First-principles data

Task: estimate the r²SCAN ΔSCF on r²SCAN+rVV10 geometries result for an N atom (in C12H33HfN4; bonded to H, 2 C and Hf) of reacted Hf(NEtMe)4 (turned into C12H33HfN4 (with H from the slab, on O)) on β-Si3N4(0001) with 6.0 OH and 6.0 NH per nm² (coverage 0.67 per nm²) (remark: not checked against measurements; the surface is metastable, as it has a lower form; other products may be lower).
Answer: binding-energy offset of the N 1s photoemission line from that of N bonded to one Hf and 2 C in Hf(NMeEt)4 gas 2.76 eV, initial-state N 1s CLS (ref. N bound to 2 C and Hf in TEMAH gas) 3.09 eV and contribution of final-state effects to the N 1s XPS shift relative to nitrogen bonded to 2 C and Hf in gaseous tetrakis(ethylmethylamido)hafnium -0.33 eV